According to DFT-HSE06, MgHgCdO3 (Cc) (remark: doubtful: it includes the strain energy of another functional's geometry) has an energy of mixing from Hg2MgO3 and Cd2MgO3 in the Cmc21 structure of -2.656 meV/atom.